DFT results

Within transition-state theory on r2SCAN+rVV10, one HF molecule in porous organosilicate glass (SiCOH) with a CH3:Si ratio of 2:3 (Si<sub>27</sub>C<sub>18</sub>O<sub>45</sub>H<sub>54</sub> model) (at one cell's bottleneck, centred 2.18 Å from the nearest atom of the undisturbed glass, closest contact H to H 2.25 Å) (remark: not checked against measurements; the glass is a bond-switching model; a lower path may be missing; uncertain by an order of magnitude or more; a real film may be far more permeable) is found to have a log10 permeability coefficient (mol m⁻¹ s⁻¹ Pa⁻¹) for that cell at 200 °C, dilute gas of -11.5 and a log10 permeability coefficient (mol m⁻¹ s⁻¹ Pa⁻¹) for that cell at 400 °C, dilute gas of -12.1.
One N2 molecule in densified vitreous SiO<sub>2</sub> was studied in transition-state theory on rev-vdW-DF2 on r2SCAN+rVV10 geometries (remark: not checked against measurements; the glass is a bond-switching model; uncertain by an order of magnitude or more; a real film may be far more permeable), where its decadic logarithm of the gas permeability coefficient in mol/(m s Pa), low-concentration limit, 25 °C, median of 5 model cells equals -52.1, its decadic logarithm of the gas permeability coefficient in mol/(m s Pa), low-concentration limit, 200 °C, median of 5 model cells equals -38.6, its decadic logarithm of the gas permeability coefficient in mol/(m s Pa), low-concentration limit, 400 °C, median of 5 model cells equals -31.7 and its decadic logarithm of the gas permeability coefficient in mol/(m s Pa), low-concentration limit, 900 °C, median of 5 model cells equals -24.7.
Within transition-state theory on r2SCAN+rVV10, one Ne atom in organosilicate glass (SiCOH) with CH2 as a quarter of its bridges (modelled as Si32C16O48H32) (at one cell's bottleneck, centred 1.85 Å from the nearest atom of the undisturbed glass, closest contact Ne to H 2.07 Å) (remark: not checked against measurements; the glass is a bond-switching model; uncertain by an order of magnitude or more; a real film may be far more permeable) is found to have a log10 permeability coefficient (mol m⁻¹ s⁻¹ Pa⁻¹) for that cell at 25 °C, dilute gas of -14.3, a log10 permeability coefficient (mol m⁻¹ s⁻¹ Pa⁻¹) for that cell at 200 °C, dilute gas of -13.9 and a log10 permeability coefficient (mol m⁻¹ s⁻¹ Pa⁻¹) for that cell at 400 °C, dilute gas of -13.7.
Within transition-state theory on r2SCAN+rVV10, one CO2 molecule in non-crystalline SiBCN with 8 atom % H (represented by Si<sub>28</sub>B<sub>24</sub>N<sub>54</sub>C<sub>8</sub>H<sub>10</sub>) (at one cell's bottleneck, in a ring of 7 Si, 4 B, 1 C and 10 N atoms, centred 2.17 Å from the nearest atom of the undisturbed glass, closest contact O to H 2.05 Å) (remark: not checked against measurements; the glass is a bond-switching model; for the intact gas, which may also react with the glass; uncertain by an order of magnitude or more; a real film may be far more permeable) is found to have a log10 permeability coefficient (mol m⁻¹ s⁻¹ Pa⁻¹) for that cell at 200 °C, dilute gas of -24.9 and a log10 permeability coefficient (mol m⁻¹ s⁻¹ Pa⁻¹) for that cell at 400 °C, dilute gas of -22.2.
One NH3 molecule in hydrogenated amorphous silicon carbonitride (SiCN:H) with 39% H (modelled as Si36N22C28H54) was studied in transition-state theory on r2SCAN on r2SCAN+rVV10 geometries (remark: not checked against measurements; the glass is a bond-switching model; uncertain by an order of magnitude or more; a real film may be far more permeable; in some cells a lower path may be missing), where its decadic logarithm of the gas permeability coefficient in mol/(m s Pa), low-concentration limit, 200 °C, median of 5 model cells equals -20.9 and its decadic logarithm of the gas permeability coefficient in mol/(m s Pa), low-concentration limit, 400 °C, median of 5 model cells equals -19.1.
Within transition-state theory on r2SCAN+rVV10, one HCl molecule in amorphous silicon oxycarbide with 9% C and no H (modelled as Si42C10O64) (at one cell's bottleneck, in a ring of 12 Si, 1 C and 11 O atoms, centred 2.72 Å from the nearest atom of the undisturbed glass, closest contact H to O 1.94 Å) (remark: not checked against measurements; the glass is a bond-switching model; for the intact gas, which may also react with the glass; the top is approximate, as no saddle converged; uncertain by an order of magnitude or more; a real film may be far more permeable) is found to have a log10 permeability coefficient (mol m⁻¹ s⁻¹ Pa⁻¹) for that cell at 200 °C, dilute gas of -13.8, a log10 permeability coefficient (mol m⁻¹ s⁻¹ Pa⁻¹) for that cell at 400 °C, dilute gas of -14.1 and a log10 permeability coefficient (mol m⁻¹ s⁻¹ Pa⁻¹) for that cell at 900 °C, dilute gas of -14.3.